At the Boltzmann equation in r2SCAN level, Ruddlesden-Popper Ba$_2$ZrO$_4$ (I4/mmm) shows a fraction of the phonon thermal conductivity carried by interband tunneling at 300 K (r2SCAN BTE) of 8.31 %, a lattice thermal conductivity anisotropy ratio κ$_{max}$/κ$_{min}$ at 300 K (BTE, r2SCAN) of 1.34, a smallest principal value of the lattice thermal conductivity tensor at 300 K from the Boltzmann transport equation with r²SCAN of 2.95 W m-1 K-1, a ⟨Γ/ω⟩ (phonon BTE, r2SCAN, 300 K) of 4.47 % and a mean κ$_{lat}$ at T = 300 K obtained by solving the phonon Boltzmann equation with r2SCAN force constants of 3.61 W m-1 K-1.

According to Boltzmann equation in r2SCAN, β-FeSi$_2$ has a fraction of the phonon thermal conductivity carried by interband tunneling at 300 K (r2SCAN BTE) of 2.73 %, a lattice thermal conductivity anisotropy ratio κ$_{max}$/κ$_{min}$ at 300 K (BTE, r2SCAN) of 1.02, a smallest principal value of the lattice thermal conductivity tensor at 300 K from the Boltzmann transport equation with r²SCAN of 26.59 W m-1 K-1, a ⟨Γ/ω⟩ (phonon BTE, r2SCAN, 300 K) of 0.32 % and a mean κ$_{lat}$ at T = 300 K obtained by solving the phonon Boltzmann equation with r2SCAN force constants of 26.91 W m-1 K-1. In experiments on it, the thermal conductivity is 12.2 W/(m K) (polycrystal, 293 K).

At the Boltzmann equation in r2SCAN+rVV10 level, In$_4$S$_3$ (Pnnm) shows a fraction of the phonon thermal conductivity carried by interband tunneling at 300 K (r2SCAN BTE) of 19.00 %, a lattice thermal conductivity anisotropy ratio κ$_{max}$/κ$_{min}$ at 300 K (BTE, r2SCAN) of 2.27, a smallest principal value of the lattice thermal conductivity tensor at 300 K from the Boltzmann transport equation with r²SCAN of 0.54 W m-1 K-1, a ⟨Γ/ω⟩ (phonon BTE, r2SCAN, 300 K) of 4.30 % and a mean κ$_{lat}$ at T = 300 K obtained by solving the phonon Boltzmann equation with r2SCAN force constants of 0.81 W m-1 K-1.

According to Boltzmann equation in r2SCAN, Cu$_2$CdSiSe$_3$S (Cm) has a fraction of the phonon thermal conductivity carried by interband tunneling at 300 K (r2SCAN BTE) of 3.17 %, a lattice thermal conductivity anisotropy ratio κ$_{max}$/κ$_{min}$ at 300 K (BTE, r2SCAN) of 1.20, a smallest principal value of the lattice thermal conductivity tensor at 300 K from the Boltzmann transport equation with r²SCAN of 2.94 W m-1 K-1, a ⟨Γ/ω⟩ (phonon BTE, r2SCAN, 300 K) of 3.48 % and a mean κ$_{lat}$ at T = 300 K obtained by solving the phonon Boltzmann equation with r2SCAN force constants of 3.27 W m-1 K-1.